Task: estimate the r²SCAN result for Sr2MgCu2 [No. 71].
Answer: optical dielectric constant (real part, 633 nm) -10 and ε″(633 nm) 8.9

Task: estimate the r²SCAN result for BaCo2P2 [No. 154].
Answer: V/N 17.4 Å³ per atom

Q: What does r²SCAN give for PtAu7Zn4 [No. 2]?
A: The Pt 5d projected DOS at the Fermi level (states/eV per Pt atom) is 0.25, the Au 5d projected DOS at the Fermi level (states/eV per Au atom) is 0.087 and the Zn 3d projected DOS at the Fermi level (states/eV per Zn atom) is 0.005.

Q: What does r2SCAN+rVV10 give for Cs2(HTe)(SeH) [Pm]?
A: The energy offset between the first and second valence bands is 0.00 eV.

Task: estimate the r²SCAN result for RbPaN2 [No. 166].
Answer: electron mass m* in the basal (ab) plane 1.9 m₀ and electron mass parallel to the c-axis 1.2 m₀

Q: What does r2SCAN with spin–orbit coupling give for MnPt6Ag [No. 123]?
A: The magnetic anisotropy energy density is -1.79 MJ/m³ and the magnetocrystalline anisotropy energy is -1.4 meV per magnetic atom.

Q: What does r²SCAN give for A15 Nb3Si?
A: The bulk elastic modulus is 185 GPa.

Task: estimate the r²SCAN result for CaYMg2Au4 [No. 123].
Answer: imaginary part of the dielectric constant due to interband transitions at 0.5 eV 88, imaginary part of the dielectric constant due to interband transitions at 0.75 eV 45, imaginary part of the dielectric constant due to interband transitions at 1 eV 22, imaginary part of the dielectric constant due to interband transitions at 1.25 eV 12, imaginary part of the dielectric constant due to interband transitions at 1.5 eV 7.0 and imaginary part of the dielectric constant due to interband transitions at 2 eV 5.6

Q: What does r²SCAN give for Ba6IrPd2Au [No. 146]?
A: The average QTAIM atomic volume of Ba is 36.8 Å^3, the average QTAIM atomic volume of Ir is 44.3 Å^3, the average QTAIM atomic volume of Pd is 44.2 Å^3 and the average QTAIM atomic volume of Au is 47.4 Å^3.

Task: estimate the r²SCAN result for La2Pd4GeSb3 [No. 115].
Answer: spectral position of the reflectivity minimum 690 nm and dip reflectance 45 %

Q: What does r²SCAN give for L12 TiIr3 [No. 221]?
A: The imaginary part of the dielectric constant due to interband transitions at 0.5 eV is 39, the imaginary part of the dielectric constant due to interband transitions at 0.75 eV is 28, the imaginary part of the dielectric constant due to interband transitions at 1 eV is 27, the imaginary part of the dielectric constant due to interband transitions at 1.25 eV is 42, the imaginary part of the dielectric constant due to interband transitions at 1.5 eV is 22 and the imaginary part of the dielectric constant due to interband transitions at 2 eV is 37.

Q: What does r²SCAN give for Ag2Mg(SeO3)2 [No. 12]?
A: The mean net atomic charge of Ag from Bader analysis is 0.68 e, the mean net atomic charge of Mg from Bader analysis is 1.78 e, the mean net atomic charge of Se from Bader analysis is 1.97 e and the mean net atomic charge of O from Bader analysis is -1.18 e.

Q: What does r²SCAN give for MgTiPd2 [No. 225]?
A: The shear modulus is 42.6 GPa, the modulus of elasticity is 116 GPa, the Poisson's ratio ν is 0.36, the mass density is 7.57 g/cc, the bulk modulus (K) is 139 GPa and the universal anisotropy index (5G_V/GR + KV/KR − 6) is 1.0.

Q: What does r²SCAN give for Ag2Ga3 [P-3m1]?
A: The optical dielectric constant (real part, 633 nm) is -20 and the ε″(633 nm) is 20.

Q: What does r²SCAN give for ordered W0.25Mo0.75 [No. 223]?
A: The imaginary part of the dielectric constant due to interband transitions at 3 eV is 20 and the imaginary part of the dielectric constant due to interband transitions at 5 eV is 22.

Q: What does r2SCAN+rVV10 give for Mg2HgCdSe4 [No. 121]?
A: The theoretical SOC-corrected minimum direct gap is 1.39 eV.

Task: estimate the r²SCAN result for Ba2In3Ge [No. 25].
Answer: interband ε2 averaged over 800–2500 nm 15

Task: estimate the r2SCAN+rVV10 result for CsKWS4 [No. 11].
Answer: barycentre of the filled part of the S 3p band referenced to the valence band edge Ev -1.82 eV

Q: What does r²SCAN give for ScZrPtZn [No. 47]?
A: The 3d orbital population per Zn atom (occupied states) is 9.9 and the EF-referenced center of mass of the occupied Zn 3d partial DOS is -7.53 eV.

Task: estimate the r²SCAN result for KCuZrSe3 [Cmcm].
Answer: shear modulus 22.7 GPa, modulus of elasticity 56.5 GPa, Poisson's ratio ν 0.25, mass density 4.90 g/cc, bulk modulus (K) 33.3 GPa and universal anisotropy index (5G_V/GR + KV/KR − 6) 2.4

Q: What does r²SCAN give for La3EuHf4O14 [No. 166]?
A: The electron mass m* in the basal (ab) plane is 11 m₀.

Task: estimate the r²SCAN result for Mg5In2Ga [No. 139].
Answer: bare plasma frequency ωpl 7.41 eV, Fermi-surface rms average of vF 11.3 ×10⁵ m/s, ρ0 × λ 10.6 ×10⁻¹⁶ Ω m², smallest principal plasma frequency 6.75 eV, maximum plasma energy ħω_p 7.72 eV and resistivity–mean free path product along the best axis 9.92 ×10⁻¹⁶ Ω m²

Task: estimate the r²SCAN result for La5Cu2Ag [No. 140].
Answer: ΔHf -0.11 eV per atom

Q: What does r²SCAN give for Co3CuGa4 [No. 123]?
A: The density of states at the Fermi level is 0.30 per eV per atom.

Q: What does r²SCAN give for RaAc2PtO5 [P4/mbm]?
A: The hole eff. mass (ab plane) is 5.0 m₀ and the m*h,∥c is 1.4 m₀.

Q: What does r²SCAN give for ScCo3Ge2 [No. 12]?
A: The average QTAIM atomic volume of Sc is 11.1 Å^3, the average QTAIM atomic volume of Co is 13.0 Å^3 and the average QTAIM atomic volume of Ge is 16.9 Å^3.

Q: What does r²SCAN give for Li2CaYF8 [No. 82]?
A: The theoretical band gap of the insulating spin channel is 9.25 eV.

Q: What does HSE give for HgGaCl3 [No. 4]?
A: The theoretical minimum vertical gap between the valence and conduction bands is 3.73 eV, the theoretical fundamental gap including spin–orbit effects is 3.70 eV and the theoretical SOC-corrected minimum direct gap is 3.72 eV.

Q: What does r2SCAN+rVV10 give for ordered RbBr0.2Cl0.8 [No. 12]?
A: The stiffness matrix element C11 is 24.6 GPa, the stiffness matrix element C12 is 17.5 GPa, the stiffness matrix element C13 is 11.5 GPa, the stiffness matrix element C22 is 29.0 GPa, the stiffness matrix element C23 is 7.3 GPa and the stiffness matrix element C33 is 34.7 GPa.

Q: What does r²SCAN give for Ca2Rh2Ge [No. 15]?
A: The zz component of the Ge electric-field-gradient tensor in its principal axis system is -9.08 ×10²¹ V/m², the ηQ(Ge) is 0.54, the magnitude of e²qQ/h at the Ge site is 43.0 MHz and the Ge NQR frequency ν_NQR (highest line) is 7.00 MHz.

Task: estimate the r2SCAN+rVV10 result for C15H14Br2N2O3 [No. 2].
Answer: minimum H–O interatomic distance 0.97 Å, minimum H–N interatomic distance 1.03 Å, minimum C–H interatomic distance 1.08 Å, minimum C–O interatomic distance 1.23 Å, minimum C–N interatomic distance 1.29 Å and shortest C–C distance 1.38 Å

Q: What does r²SCAN give for TiCo6Al [P4/mmm]?
A: The L* is 83, the CIELAB a* is 1, the b* is 5 and the CIE 1976 a,b chroma is 5.